Crystal; Symmetry; System; Method; Remark; Result
tetragonal ScCo2Sn; P4/mmm; P4/mmm configuration, 33% heteroatomic pairs; RPA@PBEsol; doubtful: it includes the strain energy of another functional's geometry; energy per atom referenced to the Fm-3m atomic arrangement 189.8 meV atom⁻¹
trigonal Ac2SiI2; P-3m1; +2% (0001) biaxial strain; rMS-RPBEl; -; calculated energy gap 0.6 eV
trigonal MnPdPtO6; P-31m; -; revPBE0; "not the ground state; doubtful: it includes the strain energy of another functional's geometry"; energy per atom referenced to the P312 atomic arrangement 5.632 meV atom⁻¹
rhombohedral BaTl2MoWO8; R3m; -; HSE06; -; volume per atom 19 Å³ per atom
triclinic C18H16N2O4; P-1; -1% (100) biaxial strain; HSE06+D3; doubtful; electron band mass 3.07 m_e
tetragonal Co2Ni3; I4/mmm; -; r²SCAN+SOC; -; net magnetic moment μ 1.1 μ_B/atom
CBrN; P4/nmm; -; rVV10; -; volume per atom 22 Å³ per atom
Cs2HfBr5I; I4mm; +1% biaxial strain in the (110) plane; LAK; -; harmonic average of the effective mass of holes over crystal directions 1.092 m_e
monoclinic C6H4BClF3AsO2; C2/c; -; LDA; doubtful: it includes the strain energy of another functional's geometry; ΔEf -0.8 eV per atom
orthorhombic Sr4Ag3Ga; Pmm2; -; LDA; -; mean density of states in a window of roughly ±0.2 eV centred on EF 0.587 states/eV per atom
tetragonal Zr2VAu; P4/mmm; -; MACE-MPA-0 (machine-learned potential); without LO-TO splitting; highest phonon wavenumber at q = 0 (without LO–TO splitting) 163 1/cm
rhombohedral CaRuPb2O6; R-3; R-3 configuration, 50% heteroatomic pairs; PBEsol+DMFT; -; "maximum long-time d-shell magnetic moment in the paramagnetic phase 2.011 μ_B; largest instantaneous d-electron local moment 2.438 μ_B"
tetragonal ordered Hg0.6Zn0.4S; I-4m2; -; MACE-MPA-0 (machine-learned potential); -; "GH 19.21 GPa; modulus of elasticity (Hill average) 51.63 GPa; single-crystal elastic constant C11 88.23 GPa; single-crystal elastic constant C12 26.47 GPa; single-crystal elastic constant C13 48.17 GPa; single-crystal elastic constant C33 75.42 GPa"
monoclinic Au7In2Ga2; C2/m; at 15 gigapascals; PET-OMAD-S (machine-learned potential); -; volume per atom 17 Å³ per atom
monoclinic LaAg5Se4; C2/m; +0.8% (100) biaxial strain; HSE06; -; calculated energy gap 0.6 eV
FeB-type manganese monoboride; -; +1.5% (010) biaxial strain, out-of-plane dimension fixed; r2SCAN; -; "mean density of states in a window of roughly ±0.2 eV centred on EF 0.241 states/eV per atom; spin polarization P close to the Fermi level -25.85 %; maximum local spin moment 2.340 μ_B; ΔE vs. the undeformed cell 6.623 meV atom⁻¹; average in-plane stress (σxx + σyy)/2 (tensile > 0) 8.418 GPa"
triclinic C3H3N7O3; P-1; -; HSE06+D3; -; "unit-cell edge length a 5.099 Å; lattice parameter b 7.761 Å; length of lattice vector c 9.415 Å; ρ_calc 1.744 g/cm3; mean nearest-neighbour distance 1.192 Å; shortest bond length from H to its first coordination sphere 1.026 Å"
orthorhombic C4H3IN2; Pnma; -; rVV10; -; "harmonic average of the effective mass of holes over crystal directions 1.623 m_e; GH 5.83 GPa; modulus of elasticity (Hill average) 15.50 GPa; polycrystalline Poisson's ratio ν (Hill average) 0.328"
In2GeS; Pmn21; -; PET-OMat-S (machine-learned potential); -; energy per atom referenced to the I-42d atomic arrangement 33.68 meV atom⁻¹
B2 FeRh; Pm-3m; -; PET-OMat-S (machine-learned potential); -; incompressibility 189 GPa
P; Pm-3m; -; r²SCAN+rVV10; -; total-energy difference E − E_Pa-3 -793.6 meV atom⁻¹
cubic TiMnFePt; F-43m; +2.25% (001) biaxial strain; rVV10; -; volume per atom 14 Å³ per atom
PbFCl-type gadolinium oxide chloride; -; -; GAM; -; maximum local spin moment 6.741 μ_B
KIrSe2; R-3m; -; LDA; -; calculated energy gap 0.8 eV